Computed values

amorphous In-Zn oxide (In:Zn = 1:5), Zn atom (bonded to 3 O and 1 H; to 3 O without the defect; 1.70 Å from the defect) at an O vacancy with one H 2.2 Å away (charge -1; as H on metal; the missing O was bonded to 4 Zn; the metals nearest to the vacant site are Zn at 1.6 Å, Zn at 1.6 Å, Zn at 1.9 Å, Zn at 2.3 Å and Zn at 3.4 Å)
functional: HSE06 on r2SCAN geometries
remark: such values missed their lab check; a learned potential made the glass; it may ionize in a larger cell; metals trap two of the electrons, and in HSE06 such forms are almost never as stable as charge +1
quadrupole coupling C_Q of ⁶⁷Zn: 34.0 MHz

α-aluminium oxide (space group R-3c), defect pair of a substitutional C impurity at the O site and a substitutional Y impurity at the Al site (C(O)–Y(Al)), charge -1, spin 1/2, about C1 symmetry
functional: r2SCAN on HSE06 geometries
net spin on all the Al atoms: 0.02 electrons
net spin on all the C atoms: 0.76 electrons
net spin on all the O atoms: 0.15 electrons
net spin on all the Y atoms: 0.07 electrons

reaction HfH(cyclo[CCHCHCHCH])CpCl* → Hf(cyclo[CCHCHCHCH])CpCl* + H* on Hf/N-terminated HfN(100)
functional: RPBE//rev-vdW-DF2
activation barrier from the adsorbed reactant: 0.69 eV

wurtzite gallium mononitride (space group P6_3mc), defect pair of a substitutional As impurity at the N site and a substitutional Ca impurity at the Ga site (As(N)–Ca(Ga)), charge +2, spin 1/2, about C1 symmetry, nucleus: N with 4 Ga at 1.94 to 1.97 Å, 3.28 Å from the atom with the most spin
functional: DFT-HSE06
net p spin on the atom (in its PAW sphere): 0.046 electrons

the aqueous oxidation of the Si-Si bond of SiH3-SiH3 (a cluster model of silicon) by H2O2 with HCl, 3 further explicit waters, etchant at 1 mol/L, its parts already together, multistep oxidation
functional: LC-ωPBE-D3(BJ)/SMD//B3LYP-D4
remark: this method missed its lab check; the vibrations don't confirm a saddle
Gibbs energy of the first transition state relative to the separated reactants (Si-O forms, 25 °C): 139.9 kJ/mol

aqueous-phase W–O bond scission in the WO3 cluster model WO2(OH)-OWO2OH by CH3COOH, 3 further explicit waters, etchant at 1 mol/L, a path on which the metal first binds the new group
functional: ωB97M-V/SMD//B3LYP-D4
remark: this method missed its lab check; includes the metal's uptake of water; the metal may hold too few waters; forms with a further bridge, which can be much lower, were left out
electronic energy of the product complex relative to the separated reactants: -91.4 kJ/mol

Ni2Al3 (space group P-3m1), free-standing 1.4 nm thick (11-20) film, 7 atomic layers, 300 K, current along [1-100]
functional: DFT-r2SCAN
remark: not checked against measurements
ballistic conductance per width: 10.6 G₀/nm
ballistic conductance per cross-sectional area: 0.584 ×10¹⁵ S/m²
ratio to the bulk's ballistic conductance per area: 1.02
ratio to the bulk's conductivity (at the same constant relaxation time): 0.704

β-Si3N4(0001) with 6.0 OH and 6.0 NH per nm², reacted Ti(NMe2)4 (turned into C8H25N4Ti (with H from the slab, on O)), coverage 0.67 per nm²
functional: r2SCAN on r2SCAN+rVV10 geometries
remark: the surface is metastable, as it has a lower form; other products may be lower
shift of the vacuum level by the adsorbate (relative to the adsorbate-free surface): -0.81 eV

Ta2N (space group P-3m1), free-standing 0.46 nm diameter [0001] nanowire, 6 atoms per repeat, as Ta4N2, 300 K, current along the wire
functional: RPBE on rescaled r2SCAN geometries
remark: not checked against measurements
ballistic conductance (Fermi level shifted by -0.2 eV): 1.02 G₀
ballistic conductance (Fermi level shifted by -0.1 eV): 1.52 G₀
ballistic conductance (Fermi level shifted by +0.1 eV): 1.40 G₀
ballistic conductance (Fermi level shifted by +0.2 eV): 1.70 G₀

zinc blende gallium monophosphide (space group F-43m), defect pair of a substitutional N impurity at the P site and a substitutional O impurity at the P site (N(P)–O(P)), charge +1, atom: O with 3 Ga at 2.01 Å, part of the defect
functional: HSE06 ΔSCF on r2SCAN geometries
remark: such values missed their lab check; one k-point can split like atoms by about 0.3 eV
core-level O 1s binding-energy shift (relative to O on P's site at charge +1): -0.04 eV

wurtzite Al0.75Y0.25N(0001) film sandwiched between two Mo(110) electrodes under short-circuit boundary conditions, 8 cation planes thick, ordered alloy with zigzag chains of the rarer cation, bcc Mo strained to fit the film, single domain
functional: LDA on r2SCAN+rVV10 geometries
remark: not checked against measurements; the electrode is strained by up to 5.1%; an interface reacted
out-of-plane electric field in the film (negative if it opposes the polarization): 3.7 MV/cm

wurtzite indium mononitride (space group P6_3mc), substitutional Zr impurity at the In site (Zr(In)), charge +1, no free-carrier scattering, 1e20 defects/cm³, averaged over directions
functional: r2SCAN + T-matrix and Boltzmann transport
remark: this method missed its lab check on dopants that give free carriers; the defect's scattering is probably a little low
lattice thermal conductivity at 300 K (with only the defect's force-constant change): 91.5 W/(m K)

monoclinic HfO2 (space group P21/c), C on O's site next to Sc on Hf's site, in its lowest form at each charge
functional: DFT-HSE06
remark: the spin is unsure; the supercell may bias an open shell's anisotropy; its two charges lie on unlike sites or axes; not checked against measurements
transition level above the valence band top at a hydrostatic volume change of -1.5% (+2/+1): 3.128 eV
transition level above the valence band top at a hydrostatic volume change of +1.5% (+2/+1): 3.048 eV
transition level above the valence band top at -2% biaxial strain in the (001) plane (+2/+1): 3.036 eV
transition level above the valence band top at +2% biaxial strain in the (001) plane (+2/+1): 3.240 eV
transition level above the valence band top at -1% strain under uniaxial stress along [100] (+2/+1): 3.126 eV
transition level above the valence band top at +1% strain under uniaxial stress along [100] (+2/+1): 3.039 eV

H3PO4 + AlCl2(AsH2)(H2O) = P(O)(OH)2(OAlCl2(H2O)) + AsH3 (aqueous, forward reaction), undissociated molecules at 1 mol/L in pure water, no explicit solvent
functional: ωB97M-V/C-PCM//B3LYP-D4
remark: checked against only a few measurements
Gibbs energy of reaction at 25 °C: -118.4 kJ/mol

Ta substituting for W at the (112)[1-10] symmetric tilt grain boundary in C11b WSi2, one solute atom per 0.82 nm²
functional: DFT-PBEsol
remark: not checked against measurements
segregation energy from a substitutional site in bulk WSi2 (negative if bound) (most stable site): -0.60 eV

C54-TiSi2(001), restructured from the clean surface, after adsorbing 7.7 I per nm², reaction HI(g) → I(surface) + 1/2 H2(g), 1.57 nm² cell
functional: r2SCAN+rVV10
remark: not checked against measurements; a rebuilt layer, which a real surface needn't reach
mean reaction energy (from zero up to this coverage): -1.57 eV

α-quartz SiO2(0001) with 9.7 geminal silanols per nm², ordered monolayer of the aminosilane C10H12F5NSi (O-H* + R-SiMe2(NMe2) → O-SiMe2R* + HNMe2, R = pentafluorophenyl), 1.95 molecules per nm², 2 per cell
functional: r2SCAN+rVV10 on rev-vdW-DF2 geometries
remark: this kind of calculation missed its lab check; such changes were mostly too negative
change in work function on coating (the step in the vacuum level, with no band bending): -0.17 eV

GaSb (space group F-43m), recoiling Sb atom, bonded to 4 Ga, 144-atom cell at 0 K, kicked along [0.75 0.4 1], 54° from pointing at a bonded neighbour, on a line that passes 1.4 Å from the Sb atom 4.1 Å ahead
functional: r2SCAN molecular dynamics
remark: not checked against measurements
energy stored in the relaxed damage (after a recoil of 13.1 eV): 1.40 eV
energy stored in the relaxed damage (after a recoil of 14.3 eV): 5.33 eV

amorphous In2O3, O atom (of those within 4 Å) whose 1s level changes most at an O vacancy (charge 0)
functional: r2SCAN with a full core hole
remark: such values missed their lab check; a learned potential made the glass; most sites may ionize in a larger cell; some sites aren't minima in HSE06; some sites include a lasting rearrangement of the glass
shift of the centroid of the O K-edge absorption (relative to the same atom without the defect, mean over 21 sites): -0.04 eV
shift of the centroid of the O K-edge absorption (relative to the same atom without the defect, lowest of 21 sites): -0.38 eV
shift of the centroid of the O K-edge absorption (relative to the same atom without the defect, highest of 21 sites): 0.45 eV
scatter (1σ) of the shift of the centroid of the O K-edge absorption (over 21 sites): 0.21 eV
shift of the centroid of the O K-edge absorption (relative to the same atom without the defect, mean over the 8 sites where it's bonded to 3 In): -0.03 eV
shift of the centroid of the O K-edge absorption (relative to the same atom without the defect, mean over the 13 sites where it's bonded to 4 In): -0.05 eV

amorphous In-Ga mixed oxide with a molar In-to-Ga ratio of 1:5, O atom (bonded to 2 In and 1 Ga; 2.83 Å from the defect) at interstitial H (charge -1; as H on metal; nearest metals Ga at 1.6 Å, Ga at 1.9 Å, Ga at 2.6 Å, Ga at 2.9 Å and Ga at 3.0 Å)
functional: LAK on r2SCAN geometries
remark: such values missed their lab check; a learned potential made the glass; usually not the lowest form at this charge
quadrupole coupling C_Q of ¹⁷O: -4.57 MHz

bare Ir(111), band of the umbrella of CH3 bonded to Pt (the lower in wavenumber of 2 such; 2 modes per cell) at the reacting site after the step Pt(MeCp)Me3 → C9H15Pt* + H* (Pt(MeCp)Me3 dissociates at a C-H bond of the ring's methyl), 1.0 nm² cell
functional: rev-vdW-DF2
remark: not checked against measurements; the product may have lower forms
infrared intensity (per cell, field normal to the surface): 0.2 km/mol

ordered Hf0.5Zr0.5O2 (space group Pc), defect pair of a substitutional Ta impurity at the Hf site and a substitutional Y impurity at the Hf site (Ta(Hf)–Y(Hf)), an ordered alloy, in its lowest form at each charge
functional: DD-r2SCAN
remark: the supercell may bias an open shell's anisotropy; not checked against measurements
slope of the formation energy with tensile biaxial strain in the (001) plane (charge -1, Fermi level at the valence band top): -95 meV/%
slope of the formation energy with tensile strain under uniaxial stress along [100] (charge -1, Fermi level at the valence band top): -9 meV/%

a rearranged form of hydroxylated hexagonal La2O3(0001), with OH, after replacing 5.0 OH per nm² by Br, 1.20 nm² cell
functional: r2SCAN+rVV10
remark: a rebuilt layer, which a real surface needn't reach
number of broken back bonds in the cell: 2

m-zirconium oxide, defect pair of a substitutional Cl impurity at the O site and an O-site vacancy (Cl(O)–V(O)), charge +2, spin 1/2, on the O site with 3 Zr at a mean 2.09 Å and the O site with 3 Zr at a mean 2.09 Å, about C1 symmetry, nucleus: Zr with 6 O at 2.05 to 2.27 Å, with the most spin
functional: DFT-HSE06
remark: hardly checked against measurements for such a metal; much of the isotropic part may be the PAW potential's error; the isotropic part is numerically unsure by about 3 MHz; the orbital term is left out, and may be large; the isotropic part lacks core polarization
principal ⁹¹Zr hyperfine value (smallest in size): -13.6 MHz
principal ⁹¹Zr hyperfine value (middle in size): -21.0 MHz
principal ⁹¹Zr hyperfine value (largest in size): -55.3 MHz

Mo3Al (space group Pm-3n), Ru migration by the vacancy mechanism, on Mo's site, paired with a vacancy of Mo, rich limits set by the pure elements or spontaneous vacancies, ignoring other compounds
functional: RPBE on r2SCAN geometries
remark: the same calculation in r2SCAN missed its lab check; an upper bound; diffusion in real samples may be far faster
activation energy of diffusion with equilibrium vacancies (Mo-rich): 5.86 eV
activation energy of diffusion with equilibrium vacancies (Al-rich): 5.55 eV

h-BN (space group P63/mmc), Mg on B's site next to Si on B's site, at the measured lattice, charge +1, spin 1/2, about C1 symmetry, nucleus: Si with 4 N at 1.63 to 1.99 Å, part of the defect, 4.05 Å from the atom with the most spin
functional: r2SCAN on HSE06 geometries
net spin on the atom (in its Voronoi cell): 0.010 electrons

amorphous InGaZnO4 with one O atom replaced by Cl, at an O site originally bonded to Zn at 1.97 Å, In at 2.06 Å, In at 2.20 Å, In at 2.21 Å
functional: DFT-r2SCAN
remark: a learned potential made the glass; not checked against measurements; one site in one model
Fermi level, counted upwards from the conduction band minimum, at which the ion takes two electrons and parts into a neutral O vacancy and a distant ion (charge +1): 0.10 eV

amorphous In-Ga-Zn oxide (In:Ga:Zn = 1:2:1), nearest metal to an H on metal at an O vacancy holding one H (charge -1; with two electrons trapped on metals)
functional: LAK on r2SCAN geometries
remark: such values missed their lab check; a learned potential made the glass; some sites may ionize in a larger cell; some sites include a lasting rearrangement of the glass; most sites are probably less stable than at charge +1
size of the quadrupole coupling C_Q of ⁶⁷Zn (mean over 9 sites where that is Zn): 18.3 MHz
size of the quadrupole coupling C_Q of ⁶⁷Zn (lowest of 9 sites where that is Zn): 8.1 MHz
size of the quadrupole coupling C_Q of ⁶⁷Zn (highest of 9 sites where that is Zn): 27.6 MHz
scatter (1σ) of the size of the quadrupole coupling C_Q of ⁶⁷Zn (over 9 sites where that is Zn): 6.3 MHz
size of the quadrupole coupling C_Q of ⁶⁷Zn (mean over the 5 sites where it's bonded to 3 O and 1 H): 18.8 MHz
size of the quadrupole coupling C_Q of ⁶⁷Zn (mean over the 4 sites where it's bonded to 4 O and 1 H): 17.6 MHz

GaAs (gallium monoarsenide) (space group F-43m), ordered alloy with N substituting for 1 of 8 As atoms, neutral Ga8As7N cell of symmetry F-43m, in tension along [111], other stresses relaxed
functional: DFT-r2SCAN
remark: not checked against measurements; the structure may change to another form before the highest stress; earlier instabilities weren't tested
engineering tensile strain at the peak stress: 19.1 %
change in the ideal tensile strength from the pure host's: -18.8 %

intermediate in the aqueous cleavage of the Ge-Si bond of GeH(SiH3)2-SiH3 (a cluster model of SiGe) by water (helped by NH3), 3 further explicit waters, etchant at 1 mol/L, direct path with no adduct; at this point: with the bond broken and a new group on the center
functional: ωB97M-V/SMD//B3LYP-D4
intrinsic atomic orbital charge on the central Ge: 0.46 e
intrinsic atomic orbital charge on the leaving Si: -0.27 e
Ge-O Wiberg bond order (new bond): 0.71

Mo (molybdenum) (space group Im-3m), randomly distributed substitutional Ta on Mo sites, 12.0 per 100 lattice sites
functional: r2SCAN on PBEsol geometries
rough share of the projected density of states at the Fermi level (on Mo): 89 %
rough share of the projected density of states at the Fermi level (on Ta): 11 %

tetragonal SrTiO3 (space group I4/mcm), Cr on Ti's site, charge 0, spin 1, about C1 symmetry, nucleus: O with 1 Ti at 1.92 Å, 1 Cr at 1.96 Å and 2 Sr at 2.68 to 2.69 Å, 1.96 Å from the atom with the most spin
functional: DFT-HSE06
remark: some of the distortion may be the host's own
principal ¹⁷O hyperfine value (smallest in size): -0.02 MHz
principal ¹⁷O hyperfine value (middle in size): -0.64 MHz
principal ¹⁷O hyperfine value (largest in size): 5.61 MHz
core-polarization part of the isotropic ¹⁷O hyperfine coupling: 1.27 MHz